First-principles data

r2SCAN+SOC run on Zr8CN7 [P4/mmm, tetragonal], v(N)⁰ center (site 3 of 4), 32 atoms/cell finished: mean density of states in a window of roughly ±0.4 eV centred on EF = 0.314 states/eV per atom
EAM (force field) run on Al9NiPt5 [R3] finished: V/N = 16.1 Å³ per atom
WC run on (101) Fe4Mo surface [I4/mmm, tetragonal], 8.4 Å thick film (remark: doubtful: it includes the strain energy of another functional's geometry) finished: surface energy γ = 3.19 J/m²
LDA run on Zr2Al4C5 [C2/m, monoclinic] finished: mean density of states in a window of roughly ±0.4 eV centred on EF = 0.169 states/eV per atom